Simulation summary

optB88-vdW run on mercury zinc telluride (HgZn6Te7) (space group P1, no. 1), I substituting for Te (site 1 of 7), 1 in 14 (remark: doubtful: it includes the strain energy of another functional's geometry) finished: substitution energy = 0.3 eV